Computed values

## La2Si2O7 (amorphous), reaction La-O + H2O → La-OH + H-O of one molecule with one La-O bond, at one 2.75 Å bond picked for a low transition state, with the attacked La bonded to 8 O, and the leaving O to 1 Si and 2 La at angles of 92° and 98° to the bond, before the molecule comes
r2SCAN+rVV10 results
remark: a learned potential made the glass
Bader charge of the attacked La: 2.21 e
Bader charge of the leaving O: -1.56 e

## LaAlO3 (amorphous), reaction La-O + HF → La-F + H-O of one molecule with one La-O bond, at one 2.53 Å bond picked for a low transition state, with the attacked La bonded to 6 O, and the leaving O to 1 Al and 3 La at angles of 96°, 98° and 174° to the bond, before the molecule comes
r2SCAN+rVV10 results
remark: a learned potential made the glass
Bader charge of the attacked La: 2.14 e
Bader charge of the leaving O: -1.53 e